Calculated properties

* lithium iodide [#186], +1.2% (0001) biaxial strain: PBE lowest zone-center optical phonon frequency (negative if imaginary) 33.68 cm-1, average high-frequency dielectric constant 3.136, static refractive index n(0) averaged over directions 1.771, birefringence n_∥ − n_⊥ relative to the optic axis 0.014 [experimental value: unstrained LiI (Fm-3m): refractive index 1.96 (at 470 nm, Eu-activated); unstrained LiI (phase not stated): electronic permittivity 3.8 (4 K)]
* ZnCu [#51]: BLYP lowest zone-center optical phonon frequency (negative if imaginary) 85.36 cm-1
* potassium tetrafluoronickelate [#139]: vdW-DF-cx (remark: not the ground state) net magnetic moment μ 0.29 μ_B/atom
* CsCuO [#63]: MACE-MPA-0 (machine-learned potential) formation energy per atom -1.06 eV atom⁻¹
* In3Sn2 [Fmmm], +1.6% biaxial strain in the (001) plane: SevenNet-0 (machine-learned potential) (remark: doubtful: it relaxed to a cell whose proportions differ from the given one's by over 8%) total energy per atom referenced to zero strain 0.659 meV/atom, average in-plane stress (tensile positive) 0.225 GPa
* 6H-silicon carbide, +1.6% (0001) biaxial strain: mBJ hole effective mass (harmonic mean over directions) 0.515 m_0 [experimental value: unstrained SiC (6H, P63mc): hole mass 1 m_e (single overall value)]
* GaSbP2 [#115]: LDA volume 23.8 Å3/atom
* NaSe2NbO7 [#63]: vdW-DF-cx formation energy per atom -1.55 eV atom⁻¹